Simulation summary

amorphous InGaZnO4 of low density (4.75 g/cm³), O atom (bonded to 2 In and 1 Zn; 3.49 Å from the defect) at interstitial H (charge -1; as H on metal; nearest metals Ga at 1.7 Å, Zn at 1.8 Å, Ga at 3.1 Å, In at 3.4 Å and In at 3.5 Å)
functional: HSE06 on r2SCAN geometries
remark: such values missed their lab check; a learned potential made the glass; usually not the lowest form at this charge
¹⁷O NMR quadrupolar coupling parameter C_Q: 4.39 MHz